Calculated properties

Calculations on the neutral Se vacancy (V_Se) (next to 1 Sn and 2 Ti) in a sheet of Pt2Se10Sn2Ti (30-atom supercell, referenced to the pure elements) with PBEsol yield a defect formation energy of 1.43 eV.
With r2SCAN, we obtain for a neutral Pb antisite on the S site (Pb_S) (site 3 of 3) in Pb7S3SeTe3 (space group Cm, monoclinic) (42-atom supercell, referenced to the pure elements) a defect formation energy of 2.99 eV.
With r2SCAN, we obtain for a neutral Ca antisite on the Pd site (Ca_Pd) in Ca2Pd3Si (space group R-3m, rhombohedral) (24-atom supercell, referenced to the pure elements) a defect formation energy of 2.65 eV.
Calculations on the neutral Ni vacancy (V_Ni) (site 3 of 4) in Hf2Ni9Pd (space group P4/mmm, tetragonal) (48-atom supercell, referenced to the pure elements) with r2SCAN+rVV10 (remark: doubtful: it includes the strain energy of another functional's geometry) yield a defect formation energy of 1.63 eV.